First-principles data

bare (110) face of tungsten, reaction [S]* + HfCp(NMe2)3 → NMe2* + [S]Hf(C5H5)(NMe2)2* (HfCp(NMe2)3 = (cyclopentadienyl)tris(dimethylamido)hafnium) at a full inhibitor layer of benzenethiol (bound by PhSH → C6H5* + S* + ½ H2; 2.0 per nm²), supercell area of 1.48 nm² / optB88-vdW//r2SCAN+rVV10 (remark: not checked against measurements) / reaction energy (from the separated reactants to the adsorbed products): -0.33 eV / reaction energy (from the separated reactants to the separated products): 3.12 eV
the reaction AlHCl* → AlCl* + H* on Al/Ni-terminated NiAl(110) / r2SCAN+rVV10//rev-vdW-DF2 (remark: this method puts whole depositions too far uphill) / reaction energy (each species adsorbed separately): -0.20 eV
reaction Co(iPr-dad)* → Co* + iPr-dad* on Si-terminated CoSi2(111), iPr-dad: 1,4-diisopropyl-1,4-diazabutadiene / RPBE//rev-vdW-DF2 (remark: this method puts whole depositions too far uphill) / reaction energy (each species adsorbed separately): 0.28 eV
otherwise H-covered Si(001)-2×1, with its top layer of Ge, reaction Cl* + H* → HCl(g) (recombinative desorption) with one atom from each of two neighbouring top atoms that aren't dimerised (GeH-Cl and GeH-H), 2.36 nm² cell / r2SCAN+rVV10 (remark: not checked against measurements) / reaction energy (to the separated products): 0.47 eV